crystal & case & theory & remark & result \\
\hline
hydroxylated (101) surface of α-cristobalite SiO$_2$ with 4.9 single silanol groups nm⁻² & etch step (*O)3Si(OH) + HF(g) + HF(g) → (*O)2SiF(OH) + *OH + HF(g) (HF breaking the Si-O back bond, with a second HF as the proton's relay), 1.63 nm² cell & transition-state theory on r²SCAN+rVV10 & this method missed its lab check on barriers & log10 of the first-order rate constant in s⁻¹ for reaction of the adsorbed reactant at 25 °C -10.2; log10 of the first-order rate constant in s⁻¹ for reaction of the adsorbed reactant at 250 °C -0.6; log10 of the first-order rate constant in s⁻¹ for reaction of the adsorbed reactant at 600 °C 4.4 \\
clean (2×1)-reconstructed Si$_{0.75}$Ge$_{0.25}$(001) & reaction AsH3(g) → AsH2* + H* (dissociative adsorption) at the two atoms of one dimer (bare Si and bare Si), 2.41 nm² cell & transition-state theory on rev-vdW-DF2//r²SCAN+rVV10 & r2SCAN+rVV10 missed its lab check on barriers; one random arrangement of the alloy & log₁₀ of the first-order rate constant for reaction from the adsorbed state, in s⁻¹, at 800 °C 10.1; log₁₀ of the first-order rate constant for reaction from the adsorbed state, in s⁻¹, at 1000 °C 10.5 \\